DFT results

formula	space group	system	functional	remark	electron band mass [m_e]	observed
K2TaNbO6	R3m	-0.75% biaxial strain in the (0001) plane	rev-vdW-DF2	-	0.46	-
monoclinic Li6BiSbO8	P2	-	GGA-PBE	-	0.60	-
orthorhombic ordered Sn0.75Si0.25O2	Immm	-	SCAN	-	0.25	-
α-PbO2-type titanium(IV) oxide	-	+2% uniaxial strain parallel to [010]	GGA-PBEsol	doubtful	1.94	unstrained TiO2 (anatase, I41/amd): electron mass 1 m_e (single crystal)
tetragonal ordered ZnSe0.8Te0.2	I-4m2	applied [110]–[001] shear of +4.5%	GGA-PBEsol	-	0.09	-
trigonal ordered Si0.5Ge0.5	P3m1	-	GGA-PBE	doubtful	0.18	-
orthorhombic strontium dihydride	-	-	GGA-PBEsol	-	0.59	-
tetragonal ordered CsGeCl1.5Br1.5	P-4m2	-	PBEsol+D3	-	0.09	-
Ca4HfN4	P-1	+2% biaxial strain in the (100) plane	r2SCAN meta-GGA	-	0.41	-
tetragonal Mg2HfSnO6	P4/mmm	-	GGA-PBE	-	0.24	-
monoclinic GaScO3	C2/m	keeping the GaAlO3 lattice	GGA-PBE	-	0.51	-
rhombohedral Al7P2As5	R3m	-	DFT-LDA	-	0.36	-
triclinic ordered Hf0.5Zr0.5Cl4	P-1	-3.6% biaxial strain in (100), no Poisson relaxation	optB88-vdW	-	2.94	-
tetragonal beryllium monosulfide (BeS)	P42/mnm	-	GGA-PBE	-	0.57	-
orthorhombic Ba3HfTi2O9	Pmm2	under biaxial strain of -0.8% in the (001) plane	GGA-PBE	-	0.81	-
orthorhombic TiWO5	Pmc21	-	GGA-PBE	doubtful	1.48	-